Pd (space group #166) | HSEsol | electronic DOS in a window of about ±0.2 eV centered on the Fermi energy: 1.738 states/eV per atom | Fermi-surface average of vF: 2.968 10⁵ m/s
FeNi₂ (space group #63) | HISS | electronic DOS in a window of about ±0.2 eV centered on the Fermi energy: 0.237 states/eV per atom | spin polarisation of the electronic states near the Fermi level: -22.69 % | largest single-site spin moment (m_max): 3.472 μ_B
Pt5Cu (space group Cmmm), (010) surface, 11.6 Å film | BEEF-vdW | electronic DOS in a window of about ±0.2 eV centered on the Fermi energy: 1.198 states/eV per atom
NbIr₄Al₅ (space group #123), (110) surface plane, 4.2-Å-thick slab | optB88-vdW | electronic DOS in a window of about ±0.2 eV centered on the Fermi energy: 0.576 states/eV per atom
RhBi₄ (space group #125), (110) surface plane, 19.9-Å-thick slab | LDA (remark: doubtful) | electronic DOS in a window of about ±0.2 eV centered on the Fermi energy: 0.518 states/eV per atom
MgSc₂Au₄In (space group #166), (112̄0) surface plane, 7.0-Å-thick slab | PBEsol | electronic DOS in a window of about ±0.2 eV centered on the Fermi energy: 0.562 states/eV per atom
Sc4SbBi3 (space group P2/c), (110) surface, 10.6 Å film | r2SCAN | electronic DOS in a window of about ±0.2 eV centered on the Fermi energy: 0.109 states/eV per atom
YMn₂GeSi, slab model of the (100) surface, approximately 8 Å thick, with Cr on the outermost Mn sites | r2SCAN | electronic DOS in a window of about ±0.2 eV centered on the Fermi energy: 0.651 states/eV per atom | spin polarisation of the electronic states near the Fermi level: 22.17 % | largest single-site spin moment (m_max): 3.329 μ_B
PdAu3Cu2In3 (space group P-62m) | r2SCAN+SOC | electronic DOS in a window of about ±0.2 eV centered on the Fermi energy: 0.337 states/eV per atom
RuCo₅Al₆ (space group #65), (010) surface plane, 18.1-Å-thick slab | PBEsol | electronic DOS in a window of about ±0.2 eV centered on the Fermi energy: 0.534 states/eV per atom
PdPS (space group P213), (001) surface, 8.7 Å film | PBEsol | electronic DOS in a window of about ±0.2 eV centered on the Fermi energy: 0.428 states/eV per atom
YSi2, (110) film, about 8 Å thick | HISS+SOC | electronic DOS in a window of about ±0.2 eV centered on the Fermi energy: 0.356 states/eV per atom
La5FeAg2, (010) film, about 12 Å thick (on the ordered crystal's own axes), with Ce for the outermost La | HSE06 | electronic DOS in a window of about ±0.2 eV centered on the Fermi energy: 0.789 states/eV per atom
Cu4Al3 (space group R3m) | BLYP | electronic DOS in a window of about ±0.2 eV centered on the Fermi energy: 0.222 states/eV per atom
La₅AgIn₄ (space group #123), (101) surface plane, 10.9-Å-thick slab | r2SCAN+SOC | electronic DOS in a window of about ±0.2 eV centered on the Fermi energy: 1.122 states/eV per atom
Hf₃Au₅ (space group #123), (110) surface plane, 9.9-Å-thick slab | PBEsol | electronic DOS in a window of about ±0.2 eV centered on the Fermi energy: 0.519 states/eV per atom
NbMo4 (space group I4/m), (100) surface, 10.6 Å film | HISS | electronic DOS in a window of about ±0.2 eV centered on the Fermi energy: 0.664 states/eV per atom
IrNiCu2 (space group P4mm), (110) surface, 9.2 Å film | r2SCAN+rVV10 | electronic DOS in a window of about ±0.2 eV centered on the Fermi energy: 1.184 states/eV per atom
Ta₅Mo₂, slab model of the (0001) surface, ~13 Å thick ({111} of the parent cubic lattice), outermost Ta replaced by W | PBEsol | electronic DOS in a window of about ±0.2 eV centered on the Fermi energy: 0.935 states/eV per atom
NbW₂Mo (space group #225), (110) surface plane, 4.5-Å-thick slab | PBEsol | electronic DOS in a window of about ±0.2 eV centered on the Fermi energy: 1.029 states/eV per atom
SrPt₂SnAs (space group #11), (010) surface plane, 4.5-Å-thick slab | r2SCAN | electronic DOS in a window of about ±0.2 eV centered on the Fermi energy: 0.362 states/eV per atom
TiCo3 (space group P63/mmc), (0001) surface, 10.3 Å film | PBEsol | electronic DOS in a window of about ±0.2 eV centered on the Fermi energy: 1.223 states/eV per atom | spin polarisation of the electronic states near the Fermi level: -50.36 % | largest single-site spin moment (m_max): 1.312 μ_B
Y2RhNiAl (space group Imm2), (100) surface, 4.1 Å film | mBEEF (remark: doubtful) | electronic DOS in a window of about ±0.2 eV centered on the Fermi energy: 0.739 states/eV per atom
CaY₄Pt₅ (space group #123) | r2SCAN | electronic DOS in a window of about ±0.2 eV centered on the Fermi energy: 0.459 states/eV per atom
MgScCu₂ (space group #194), (101̄0) surface plane, 7.6-Å-thick slab | HSE06 | electronic DOS in a window of about ±0.2 eV centered on the Fermi energy: 0.510 states/eV per atom
RhPt₂ (space group #141), (101) surface plane, 7.6-Å-thick slab | PBEsol | electronic DOS in a window of about ±0.2 eV centered on the Fermi energy: 1.738 states/eV per atom
VSnS₄ (space group #14), (001) surface plane, 12.4-Å-thick slab | HSE06 | electronic DOS in a window of about ±0.2 eV centered on the Fermi energy: 0.145 states/eV per atom | spin polarisation of the electronic states near the Fermi level: 20.85 % | largest single-site spin moment (m_max): 1.765 μ_B
Mn₂Pt₆Ni (space group #69) | LDA (remark: not the ground state) | electronic DOS in a window of about ±0.2 eV centered on the Fermi energy: 0.972 states/eV per atom | spin polarisation of the electronic states near the Fermi level: 44.56 % | largest single-site spin moment (m_max): 3.137 μ_B
Sc₄RhInGa₂ (space group #166), (112̄0) surface plane, 9.5-Å-thick slab | HSE06 | electronic DOS in a window of about ±0.2 eV centered on the Fermi energy: 0.512 states/eV per atom
MoPt₂, slab model of the (001) surface, approximately 12 Å thick, with Au on the outermost Pt sites | PBEsol+SOC | electronic DOS in a window of about ±0.2 eV centered on the Fermi energy: 0.752 states/eV per atom
Pd6ZnSi (space group I4/mmm), (100) surface, 6.1 Å film | r2SCAN+rVV10 (remark: doubtful) | electronic DOS in a window of about ±0.2 eV centered on the Fermi energy: 0.733 states/eV per atom
NbGe, slab model of the (001) surface, approximately 10 Å thick, with Mn on the outermost Nb sites | HSE06 | electronic DOS in a window of about ±0.2 eV centered on the Fermi energy: 0.352 states/eV per atom | spin polarisation of the electronic states near the Fermi level: 10.00 % | largest single-site spin moment (m_max): 4.153 μ_B